Simulation summary

Task: estimate the r²SCAN+D4 result for KY(TeO$_3$)$_2$ (Pnma, No. 62).
Answer: formation energy -2.07 eV per atom

In experiments on AlAs (F-43m), the shear modulus is 42.4 GPa, the Young's modulus is 116 GPa, the Poisson's ratio is 0.27, the C11 is 120.2 GPa and the C12 is 57 GPa.
Task: estimate the rev-vdW-DF2 result for aluminum arsenide (AlAs).
Answer: isotropic shear modulus 40.7 GPa, isotropic Young's modulus 102 GPa, isotropic Poisson's ratio 0.254, elastic constant C11 106 GPa, elastic constant C12 50.9 GPa and elastic constant C13 50.9 GPa

Measurements on TaAl3 (I4/mmm) find a cohesive energy of 4.79 eV per atom (DO22, derived from heat of formation).
Task: estimate the r2SCAN result for D022 TaAl$_3$.
Answer: cohesive energy 5.05 eV per atom

Task: estimate the r2SCAN result for LuNi intermetallic (Pnma, No. 62).
Answer: cohesive energy 4.91 eV per atom